First-principles data

We ran HSE06 ΔSCF on r²SCAN+rVV10 geometries on a surface F atom (bonded to 3 Hf; 3.6 Å below the adsorbate-free surface's top heavy atom; one of 2 alike) beside intact adsorbed InMe3 on fluorinated monoclinic HfO2(-111) surface (18.3 F/nm²) (adsorption density 0.76 nm⁻²) (remark: its lab check passed, but had no case like this; the surface is metastable, as it has a lower form; partly dissociated, with a bond stretched by over 18%; at best metastable, as a reacted form is lower; a bond of the surface opens) and found that its F 1s core-level binding energy (CLBE, from the surface's pre-adsorption vacuum level, aligned to one measured peak) is 692.83 eV.
We ran rev-vdW-DF2 on r²SCAN+rVV10 geometries on the reaction Si-N + HBr → Si-Br + H-N of one molecule with one Si-N bond in amorphous-phase Si4O5N2 (at the bond with the lowest-energy activated complex found) (remark: barely checked against measurements; a learned potential made the glass; probably about 0.2 eV too low, to judge by coupled cluster on molecules; the attacked bond doesn't fully break) and found that its activation energy relative to the molecule's lowest-energy state next to the bond is 0.22 eV.
When the band of the antisymmetric C-H stretch of CH3 bonded to Si (6 modes per cell) at the reacting site before the step O-SiMe3* + ZnEt2 → O-ZnEt* + SiMe3Et (earlier: SiMe3(NMe2) binds at O-H and loses NMe2 as HNMe2) on α-cristobalite SiO2(101) with a single-silanol density of 4.9 nm⁻² (cell covering 1.6 square nanometres) is calculated with r²SCAN+rVV10 (remark: such values missed their lab check in r2SCAN+rVV10), the harmonic vibrational frequency (intensity-weighted average) is 3094 cm⁻¹, the Morse-estimated fundamental ν01 is 2968 cm⁻¹ and the harmonic freq. (deuterated, H → D) is 2288 cm⁻¹.
We ran DFT (LDA) on a 6-layer stack of WSe2 in AbA BcB CaC BcB CaC AbA stacking (sites lettered from the bottom, anions in capitals) (remark: not checked against measurements) and found that its VBM relative to the vacuum level above is -5.147 eV and its conduction-band minimum (CBM) measured from the upper-surface vacuum level is -4.201 eV.
We ran hybrid DFT (HSE06) on Ge on Si's site next to vanadium (V, which isn't a vacancy) on Si's site in 4H-SiC [P63mc] (4H polytype, charge 0, spin 1/2, on the hexagonal site of Si and the quasi-cubic site of Si, about Cs symmetry, nucleus: Si with 4 C at 1.87 to 1.89 Å, 3.05 Å from the atom with the most spin, mean of 2 alike) (remark: the isotropic part lacks core polarization) and found that its Si-29 contact hyperfine constant is -27.3 MHz and its axial component b of the ²⁹Si hyperfine tensor (A∥ = a + 2b) is -1.64 MHz.
When one Ne atom in amorphous-phase InGaZnO4 is calculated with r²SCAN on r²SCAN+rVV10 geometries (remark: not checked against measurements; a learned potential made the glass), the insertion energy at the most favorable site (from the gas phase, negative when bound, median across 5 cells) is 0.62 eV.
When an O vacancy near the interface in HfO2/SiO2/Si(001) (0.4 Å into the amorphous SiO2 from interface 3, the second interface of SiO2 with HfO2, at a site bonded to 2 Hf + 1 Si, Fermi level at the VBM of Si, against O2 molecules) is calculated with hybrid DFT (HSE06) (remark: one site in one model; not converged with the cell's size; not checked against measurements), the E_form(q = +2) is 5.91 eV.
When an F atom (bonded to Mo; one of 3 alike) of intact adsorbed MoF6 on bare (0001)-oriented slab of hexagonal La2O3 (adsorption density 0.83 nm⁻²) is calculated with PBEsol ΔSCF on r²SCAN+rVV10 geometries (remark: not checked against measurements; partly dissociated, with a bond stretched by over 18%; at best metastable, as a reacted form is lower; a bond of the surface opens; a little less sure, as it converged slowly), the ΔBE(F 1s) vs. F bonded to Mo in MoF6(g) is -3.66 eV.
When an O vacancy with added 2 F near the interface of amorphous Al2O3 on amorphous SiO2 (1.7 Å into the amorphous SiO2 from interface 1) is calculated with hybrid DFT (HSE06) (remark: one site in one model; includes a wider rearrangement of the stack; its depth differs with its charge; not checked against measurements), the −ΔE for the capture of 2 free F atoms, with q = +2 before and after capture is 6.61 eV and the −ΔE for the capture of 2 free F atoms, EF at the VBM of a-Al2O3 is 6.61 eV.
We ran r²SCAN on r²SCAN+rVV10 geometries on the adsorbed product of the step O-Zr(C5H5)(NMe2)2* → O-Zr(C5H5)(NMeCH2)* + HNMe2 (earlier: ZrCp(NMe2)3 binds at O-H and loses NMe2 as HNMe2) on hydroxylated monoclinic ZrO2(-111), with 4.5 bridging OH per nm² (coverage 0.75 per nm²) (remark: the product may have lower forms) and found that its vacuum-level shift upon adsorption (vs. the adsorbate-free surface) is 0.01 eV.
We ran HSE06 ΔSCF on r²SCAN+rVV10 geometries on an S atom (bonded to H and C, and to Si of the surface) of intact adsorbed EtSH on bare β-Si3N4 (10-10) surface (adsorption density 0.76 nm⁻²) (remark: its lab check passed, but had no case like this) and found that its S 2p3/2 core-level binding energy (CLBE, from the surface's pre-adsorption vacuum level, aligned to one measured peak) is 171.30 eV.
When the reaction NiCp(NO)* → Ni(NO)* + (Cp)* on Ni(111) is calculated with harmonic transition-state theory on RPBE//rev-vdW-DF2 (remark: a ligand is bound by another atom than usual; only an estimate, as no saddle converged), the log10 of the site-normalized backward rate constant in s⁻¹ at unit coverages, 300 °C is 4.6.